First-principles data

| compound | space group | system | theory | index of refraction of the film at 232 nm | Im(ñ) of the film at 232 nm |
|---|---|---|---|---|---|
| Mn3TeO6 | R-3 | gap: HSE06, wavelength: 232, period: 94, width: 28, height: 140 | r2SCAN with the gap of HSE06, with independent particles | 2.28 | 0.35 |